Simulation summary

Within r2SCAN, a Si dangling bond (backed by three Si, a model of the Pb1 centre) with Al in place of the Si near the interface of SiO₂/Si(001) (0.7 Å into the Si from interface 2) (remark: one site in one model; shallow levels aren't counted) is found to have a stable charge across the gap of Si of 0.00 e.
Within r2SCAN, a regular Si-Si bond with added 2 F near the interface of Si4O5N2 on Si(001) (1.0 Å into the Si from interface 1) (remark: one site in one model; shallow levels aren't counted) is found to have a stable charge across the gap of Si of 0.00 e.
H interstitial close to the Si(001)/HfO₂ interface (2.2 Å into the amorphous HfO2 from interface 1, the upper (001) face of Si against HfO2, bonded to 1 O at charge +1, bonded to 1 Hf + 1 Si at charge -1) was studied in TASK (remark: one site in one model; shallow levels aren't counted), where its stable charge across the gap of Si equals 1 e.
interstitial H near the interfaces of the HfO₂/SiO₂/Si(110) structure (2.3 Å into the amorphous HfO2 from interface 3, the second interface of SiO2 with HfO2, bonded to 1 O at charge +1, bonded to 3 Hf at charge -1) was studied in r2SCAN (remark: one site in one model; shallow levels aren't counted; its depth differs with its charge), where its stable charge across the gap of Si equals 1 e.
a near-interface N dangling bond back-bonded to two Si for Si₃N₄ on Si(111) (3.1 Å into the amorphous Si3N4 from interface 2) was studied in r2SCAN (remark: one site in one model; shallow levels aren't counted), where its stable charge across the gap of Si equals -1 e.